Formula & System & Theory & Remark & Result \\
\hline
amorphous In-Ga-Zn-O (In:Ga:Zn = 4:2:3) & Zn atom (bonded to 4 O at 1.93 to 2.11 Å), defect-free, quenched sample 6 & r2SCAN & such values missed their lab check; a learned potential made the glass & ⁶⁷Zn NQCC (C_Q) 24.3 MHz; EFG tensor asymmetry 0.87 \\
amorphous In-Ga-Zn oxide (In:Ga:Zn = 1:2:1) & Zn atom (bonded to 4 O; 3.44 Å from the defect) at an O vacancy (charge +2; the missing O was bonded to 1 In, 1 Ga and 1 Zn; nearest metals Zn at 2.1 Å, Ga at 2.7 Å, In at 2.9 Å, Zn at 3.4 Å and Ga at 3.5 Å) & HSE06 on r2SCAN geometries & such values missed their lab check; a learned potential made the glass; includes a lasting rearrangement of the glass & ⁶⁷Zn NQCC (C_Q) 17.8 MHz \\
amorphous gallium zinc oxide with an atomic Ga:Zn ratio of 1:2 & Zn atom (neighbours O at 1.91, 1.92 and 1.95 Å; H at 1.66 Å; nearest metal Zn at 2.81 Å; 1.66 Å from the defect) at an O vacancy holding two H (charge 0; as two H on metals; the missing O was bonded to 2 Ga and 1 Zn; nearest metals Ga at 1.8 Å, Zn at 2.0 Å, Zn at 2.5 Å, Zn at 2.6 Å and Zn at 3.5 Å) & HSE06 on r2SCAN geometries & such values missed their lab check; a learned potential made the glass; includes a lasting rearrangement of the glass & ⁶⁷Zn NQCC (C_Q) 13.9 MHz; EFG tensor asymmetry 0.38 \\
amorphous InGaZnO₄ with a low mass density of 5.53 g cm⁻³ & Zn atom (bonded to 4 O and 1 H; to 4 O without the defect; 1.71 Å from the defect) at interstitial H (charge -1; as H on metal; nearest metals Ga at 1.6 Å, Zn at 1.7 Å, Ga at 3.1 Å, Ga at 3.1 Å and Ga at 3.1 Å) & LAK on r2SCAN geometries & such values missed their lab check; a learned potential made the glass; usually not the lowest form at this charge & ⁶⁷Zn NQCC (C_Q) 17.9 MHz \\